Simulation summary

RbErZnSe3 in Cmcm, temperature: 300, mass of: Rb, mass: 7.0
functional: Boltzmann equation in the hybrid HSE06, with Rb's mass set to 7
average lattice thermal conductivity at 300 K from the Boltzmann transport equation (HSE06, mass of one element changed): 2.05 W/m·K
κ_L along the highest-κ_L direction with one element's mass modified (BTE, HSE06, 300 K): 3.35 W/m·K
lowest directional κ_L at 300 K from the HSE06 phonon Boltzmann transport equation with one element's mass modified: 0.46 W/m·K
κ_ph along the most conductive direction divided by κ_ph along the least conductive at 300 K (Peierls–Boltzmann equation, HSE06, one element's mass artificially changed): 7.21
mean lattice thermal conductivity κ_l at 300 K from HSE06 Boltzmann transport, with all elements monoisotopic and one assigned a different mass: 2.07 W/m·K
average fractional linewidth Γ/ω at T = 300 K from the HSE06 phonon BTE with a fictitious mass for one atomic species: 3.67 %

In2AlP3 in I-4m2, temperature: 300, mass of: Al, mass: 69.7
functional: Boltzmann equation in the hybrid HSE06, with Al's mass set to 69.7
average lattice thermal conductivity at 300 K from the Boltzmann transport equation (HSE06, mass of one element changed): 46.57 W/m·K
κ_L along the highest-κ_L direction with one element's mass modified (BTE, HSE06, 300 K): 52.38 W/m·K
lowest directional κ_L at 300 K from the HSE06 phonon Boltzmann transport equation with one element's mass modified: 34.96 W/m·K
κ_ph along the most conductive direction divided by κ_ph along the least conductive at 300 K (Peierls–Boltzmann equation, HSE06, one element's mass artificially changed): 1.50
mean lattice thermal conductivity κ_l at 300 K from HSE06 Boltzmann transport, with all elements monoisotopic and one assigned a different mass: 46.92 W/m·K
average fractional linewidth Γ/ω at T = 300 K from the HSE06 phonon BTE with a fictitious mass for one atomic species: 0.27 %

Zn4SeS3 in R3m, temperature: 300, mass of: Zn, mass: 112.4
functional: Boltzmann equation in the hybrid HSE06, with Zn's mass set to 112.4
average lattice thermal conductivity at 300 K from the Boltzmann transport equation (HSE06, mass of one element changed): 20.27 W/m·K
κ_L along the highest-κ_L direction with one element's mass modified (BTE, HSE06, 300 K): 20.91 W/m·K
lowest directional κ_L at 300 K from the HSE06 phonon Boltzmann transport equation with one element's mass modified: 18.98 W/m·K
κ_ph along the most conductive direction divided by κ_ph along the least conductive at 300 K (Peierls–Boltzmann equation, HSE06, one element's mass artificially changed): 1.10
mean lattice thermal conductivity κ_l at 300 K from HSE06 Boltzmann transport, with all elements monoisotopic and one assigned a different mass: 21.58 W/m·K
average fractional linewidth Γ/ω at T = 300 K from the HSE06 phonon BTE with a fictitious mass for one atomic species: 1.10 %

PtGeTe in P2_13, temperature: 300, mass of: Ge, mass: 118.7
functional: Boltzmann equation in the hybrid HSE06, with Ge's mass set to 118.7
average lattice thermal conductivity at 300 K from the Boltzmann transport equation (HSE06, mass of one element changed): 15.53 W/m·K
κ_L along the highest-κ_L direction with one element's mass modified (BTE, HSE06, 300 K): 15.53 W/m·K
lowest directional κ_L at 300 K from the HSE06 phonon Boltzmann transport equation with one element's mass modified: 15.53 W/m·K
κ_ph along the most conductive direction divided by κ_ph along the least conductive at 300 K (Peierls–Boltzmann equation, HSE06, one element's mass artificially changed): 1.00
mean lattice thermal conductivity κ_l at 300 K from HSE06 Boltzmann transport, with all elements monoisotopic and one assigned a different mass: 16.33 W/m·K
average fractional linewidth Γ/ω at T = 300 K from the HSE06 phonon BTE with a fictitious mass for one atomic species: 0.24 %

orthorhombic ZnSiN2 in Pna21, temperature: 300, mass of: Zn, mass: 24.0
functional: Boltzmann equation in the hybrid HSE06, with Zn's mass set to 24
average lattice thermal conductivity at 300 K from the Boltzmann transport equation (HSE06, mass of one element changed): 81.24 W/m·K
κ_L along the highest-κ_L direction with one element's mass modified (BTE, HSE06, 300 K): 88.52 W/m·K
lowest directional κ_L at 300 K from the HSE06 phonon Boltzmann transport equation with one element's mass modified: 76.11 W/m·K
κ_ph along the most conductive direction divided by κ_ph along the least conductive at 300 K (Peierls–Boltzmann equation, HSE06, one element's mass artificially changed): 1.16
mean lattice thermal conductivity κ_l at 300 K from HSE06 Boltzmann transport, with all elements monoisotopic and one assigned a different mass: 83.50 W/m·K
average fractional linewidth Γ/ω at T = 300 K from the HSE06 phonon BTE with a fictitious mass for one atomic species: 0.48 %

SrSi2B2O8 in Pnma, temperature: 300, mass of: Sr, mass: 137.3
functional: Boltzmann equation in the hybrid HSE06, with Sr's mass set to 137.3
average lattice thermal conductivity at 300 K from the Boltzmann transport equation (HSE06, mass of one element changed): 4.84 W/m·K
κ_L along the highest-κ_L direction with one element's mass modified (BTE, HSE06, 300 K): 5.29 W/m·K
lowest directional κ_L at 300 K from the HSE06 phonon Boltzmann transport equation with one element's mass modified: 4.24 W/m·K
κ_ph along the most conductive direction divided by κ_ph along the least conductive at 300 K (Peierls–Boltzmann equation, HSE06, one element's mass artificially changed): 1.25
mean lattice thermal conductivity κ_l at 300 K from HSE06 Boltzmann transport, with all elements monoisotopic and one assigned a different mass: 4.96 W/m·K
average fractional linewidth Γ/ω at T = 300 K from the HSE06 phonon BTE with a fictitious mass for one atomic species: 1.21 %

ZnInAsSe in Pmn2_1, temperature: 300, mass of: In, mass: 65.4
functional: Boltzmann equation in the hybrid HSE06, with In's mass set to 65.4
average lattice thermal conductivity at 300 K from the Boltzmann transport equation (HSE06, mass of one element changed): 11.27 W/m·K
κ_L along the highest-κ_L direction with one element's mass modified (BTE, HSE06, 300 K): 11.90 W/m·K
lowest directional κ_L at 300 K from the HSE06 phonon Boltzmann transport equation with one element's mass modified: 10.71 W/m·K
κ_ph along the most conductive direction divided by κ_ph along the least conductive at 300 K (Peierls–Boltzmann equation, HSE06, one element's mass artificially changed): 1.11
mean lattice thermal conductivity κ_l at 300 K from HSE06 Boltzmann transport, with all elements monoisotopic and one assigned a different mass: 11.51 W/m·K
average fractional linewidth Γ/ω at T = 300 K from the HSE06 phonon BTE with a fictitious mass for one atomic species: 1.02 %

Mg2InSbN4 in Pmn21, temperature: 300, mass of: Sb, mass: 74.9
functional: Boltzmann equation in the hybrid HSE06, with Sb's mass set to 74.9
average lattice thermal conductivity at 300 K from the Boltzmann transport equation (HSE06, mass of one element changed): 44.60 W/m·K
κ_L along the highest-κ_L direction with one element's mass modified (BTE, HSE06, 300 K): 50.65 W/m·K
lowest directional κ_L at 300 K from the HSE06 phonon Boltzmann transport equation with one element's mass modified: 37.09 W/m·K
κ_ph along the most conductive direction divided by κ_ph along the least conductive at 300 K (Peierls–Boltzmann equation, HSE06, one element's mass artificially changed): 1.37
mean lattice thermal conductivity κ_l at 300 K from HSE06 Boltzmann transport, with all elements monoisotopic and one assigned a different mass: 45.58 W/m·K
average fractional linewidth Γ/ω at T = 300 K from the HSE06 phonon BTE with a fictitious mass for one atomic species: 0.44 %

SrMg2Ga2N4 in P4/m, temperature: 300, mass of: Mg, mass: 70.0
functional: Boltzmann equation in the hybrid HSE06, with Mg's mass set to 70
average lattice thermal conductivity at 300 K from the Boltzmann transport equation (HSE06, mass of one element changed): 6.91 W/m·K
κ_L along the highest-κ_L direction with one element's mass modified (BTE, HSE06, 300 K): 10.73 W/m·K
lowest directional κ_L at 300 K from the HSE06 phonon Boltzmann transport equation with one element's mass modified: 5.00 W/m·K
κ_ph along the most conductive direction divided by κ_ph along the least conductive at 300 K (Peierls–Boltzmann equation, HSE06, one element's mass artificially changed): 2.15
mean lattice thermal conductivity κ_l at 300 K from HSE06 Boltzmann transport, with all elements monoisotopic and one assigned a different mass: 7.14 W/m·K
average fractional linewidth Γ/ω at T = 300 K from the HSE06 phonon BTE with a fictitious mass for one atomic species: 1.33 %

cubic CdS in F-43m, temperature: 300, mass of: S, mass: 12.0
functional: Boltzmann equation in the hybrid HSE06, with S's mass set to 12
average lattice thermal conductivity at 300 K from the Boltzmann transport equation (HSE06, mass of one element changed): 19.35 W/m·K
κ_L along the highest-κ_L direction with one element's mass modified (BTE, HSE06, 300 K): 19.35 W/m·K
lowest directional κ_L at 300 K from the HSE06 phonon Boltzmann transport equation with one element's mass modified: 19.35 W/m·K
κ_ph along the most conductive direction divided by κ_ph along the least conductive at 300 K (Peierls–Boltzmann equation, HSE06, one element's mass artificially changed): 1.00
mean lattice thermal conductivity κ_l at 300 K from HSE06 Boltzmann transport, with all elements monoisotopic and one assigned a different mass: 20.51 W/m·K
average fractional linewidth Γ/ω at T = 300 K from the HSE06 phonon BTE with a fictitious mass for one atomic species: 1.20 %

CaAl4O7 in C2/c, temperature: 300, mass of: Ca, mass: 137.0
functional: Boltzmann equation in the hybrid HSE06, with Ca's mass set to 137
average lattice thermal conductivity at 300 K from the Boltzmann transport equation (HSE06, mass of one element changed): 7.34 W/m·K
κ_L along the highest-κ_L direction with one element's mass modified (BTE, HSE06, 300 K): 9.21 W/m·K
lowest directional κ_L at 300 K from the HSE06 phonon Boltzmann transport equation with one element's mass modified: 6.27 W/m·K
κ_ph along the most conductive direction divided by κ_ph along the least conductive at 300 K (Peierls–Boltzmann equation, HSE06, one element's mass artificially changed): 1.47
mean lattice thermal conductivity κ_l at 300 K from HSE06 Boltzmann transport, with all elements monoisotopic and one assigned a different mass: 7.40 W/m·K
average fractional linewidth Γ/ω at T = 300 K from the HSE06 phonon BTE with a fictitious mass for one atomic species: 1.21 %

ilmenite-type CaSnO3, temperature: 300, mass of: Ca, mass: 87.6
functional: Boltzmann equation in the hybrid HSE06, with Ca's mass set to 87.6
average lattice thermal conductivity at 300 K from the Boltzmann transport equation (HSE06, mass of one element changed): 10.72 W/m·K
κ_L along the highest-κ_L direction with one element's mass modified (BTE, HSE06, 300 K): 11.63 W/m·K
lowest directional κ_L at 300 K from the HSE06 phonon Boltzmann transport equation with one element's mass modified: 8.92 W/m·K
κ_ph along the most conductive direction divided by κ_ph along the least conductive at 300 K (Peierls–Boltzmann equation, HSE06, one element's mass artificially changed): 1.30
mean lattice thermal conductivity κ_l at 300 K from HSE06 Boltzmann transport, with all elements monoisotopic and one assigned a different mass: 10.90 W/m·K
average fractional linewidth Γ/ω at T = 300 K from the HSE06 phonon BTE with a fictitious mass for one atomic species: 1.53 %

B3 BeTe, temperature: 300, mass of: Be, mass: 40.0
functional: Boltzmann equation in the hybrid HSE06, with Be's mass set to 40
average lattice thermal conductivity at 300 K from the Boltzmann transport equation (HSE06, mass of one element changed): 56.18 W/m·K
κ_L along the highest-κ_L direction with one element's mass modified (BTE, HSE06, 300 K): 56.18 W/m·K
lowest directional κ_L at 300 K from the HSE06 phonon Boltzmann transport equation with one element's mass modified: 56.18 W/m·K
κ_ph along the most conductive direction divided by κ_ph along the least conductive at 300 K (Peierls–Boltzmann equation, HSE06, one element's mass artificially changed): 1.00
mean lattice thermal conductivity κ_l at 300 K from HSE06 Boltzmann transport, with all elements monoisotopic and one assigned a different mass: 62.01 W/m·K
average fractional linewidth Γ/ω at T = 300 K from the HSE06 phonon BTE with a fictitious mass for one atomic species: 0.40 %

chalcopyrite CuAlS2, temperature: 300, mass of: Cu, mass: 27.0
functional: Boltzmann equation in the hybrid HSE06, with Cu's mass set to 27
average lattice thermal conductivity at 300 K from the Boltzmann transport equation (HSE06, mass of one element changed): 11.07 W/m·K
κ_L along the highest-κ_L direction with one element's mass modified (BTE, HSE06, 300 K): 11.62 W/m·K
lowest directional κ_L at 300 K from the HSE06 phonon Boltzmann transport equation with one element's mass modified: 10.80 W/m·K
κ_ph along the most conductive direction divided by κ_ph along the least conductive at 300 K (Peierls–Boltzmann equation, HSE06, one element's mass artificially changed): 1.08
mean lattice thermal conductivity κ_l at 300 K from HSE06 Boltzmann transport, with all elements monoisotopic and one assigned a different mass: 11.11 W/m·K
average fractional linewidth Γ/ω at T = 300 K from the HSE06 phonon BTE with a fictitious mass for one atomic species: 2.15 %

Cu2CdSnTe2S2 in C2, temperature: 300, mass of: S, mass: 127.6
functional: Boltzmann equation in the hybrid HSE06, with S's mass set to 127.6
average lattice thermal conductivity at 300 K from the Boltzmann transport equation (HSE06, mass of one element changed): 3.61 W/m·K
κ_L along the highest-κ_L direction with one element's mass modified (BTE, HSE06, 300 K): 3.93 W/m·K
lowest directional κ_L at 300 K from the HSE06 phonon Boltzmann transport equation with one element's mass modified: 3.29 W/m·K
κ_ph along the most conductive direction divided by κ_ph along the least conductive at 300 K (Peierls–Boltzmann equation, HSE06, one element's mass artificially changed): 1.19
mean lattice thermal conductivity κ_l at 300 K from HSE06 Boltzmann transport, with all elements monoisotopic and one assigned a different mass: 3.64 W/m·K
average fractional linewidth Γ/ω at T = 300 K from the HSE06 phonon BTE with a fictitious mass for one atomic species: 2.32 %

MgSb2O6 in P4_2/mnm, temperature: 300, mass of: Mg, mass: 121.8
functional: Boltzmann equation in the hybrid HSE06, with Mg's mass set to 121.8
average lattice thermal conductivity at 300 K from the Boltzmann transport equation (HSE06, mass of one element changed): 25.10 W/m·K
κ_L along the highest-κ_L direction with one element's mass modified (BTE, HSE06, 300 K): 26.47 W/m·K
lowest directional κ_L at 300 K from the HSE06 phonon Boltzmann transport equation with one element's mass modified: 24.42 W/m·K
κ_ph along the most conductive direction divided by κ_ph along the least conductive at 300 K (Peierls–Boltzmann equation, HSE06, one element's mass artificially changed): 1.08
mean lattice thermal conductivity κ_l at 300 K from HSE06 Boltzmann transport, with all elements monoisotopic and one assigned a different mass: 26.82 W/m·K
average fractional linewidth Γ/ω at T = 300 K from the HSE06 phonon BTE with a fictitious mass for one atomic species: 0.70 %